Calculations on Pt2WSe3Te3 (#8) (at a pressure of 4 GPa) with optB88-vdW yield a mean density of states in a window of roughly ±0.2 eV centred on EF of 0.618 states/eV per atom.
Calculations on AlCu4Sc5 (#123) with PBEsol yield a mean density of states in a window of roughly ±0.2 eV centred on EF of 0.704 states/eV per atom, a GH of 44.00 GPa, a Hill Young's modulus EH of 114.2 GPa, an elastic stiffness constant C11 of 133.0 GPa, an elastic stiffness constant C12 of 70.15 GPa and an elastic stiffness constant C13 of 77.57 GPa.
With LDA, we obtain for Ga2La (#191) a mean density of states in a window of roughly ±0.2 eV centred on EF of 0.538 states/eV per atom and a Fermi velocity averaged over the Fermi surface of 4.804 10⁵ m/s.
Calculations on LuPo (#225) with PBEsol+SOC yield a mean density of states in a window of roughly ±0.2 eV centred on EF of 0.678 states/eV per atom.
With PBEsol, we obtain for AlNi6Se2 (#107) (at the lattice parameters of Ni6AlTe2) a mean density of states in a window of roughly ±0.2 eV centred on EF of 0.720 states/eV per atom.
Calculations on VGaS2 (R-3m) with HSE06 yield a mean density of states in a window of roughly ±0.2 eV centred on EF of 0.341 states/eV per atom and a Fermi velocity averaged over the Fermi surface of 6.630 10⁵ m/s.
With vdW-DF-cx, we obtain for NiFe3 (#65) a mean density of states in a window of roughly ±0.2 eV centred on EF of 1.103 states/eV per atom, a Fermi velocity averaged over the Fermi surface of 2.794 10⁵ m/s, a spin polarisation in the vicinity of the Fermi level of -9.63 %, a maximum local spin moment of 2.423 Bohr magnetons and an energy per atom referenced to the R-3m structure of -8.13 meV per atom.
With r2SCAN+SOC, we obtain for La2Ir4GaGe3 (P-4m2) a mean density of states in a window of roughly ±0.2 eV centred on EF of 0.543 states/eV per atom.